1. SiGe3 (P3m1): PBEsol cell volume per atom 22 Å^3/atom
2. AuCuIn (Cmcm), (001) surface, 11.3 Å film: PBE mean NN distance 2.760 Å, film thickness (nucleus to nucleus) 9.430 Å, minimum interatomic distance 2.726 Å
3. HfSe2 (P21/c), (001) surface, 6.6 Å film: PBE valence band maximum below the vacuum level 6.1 eV
4. monoclinic GeSiO<sub>4</sub> (010) (P2<sub>1</sub>/c), d<sub>slab</sub> = 8.7 Å: revPBE+D3 electron affinity 5.4 eV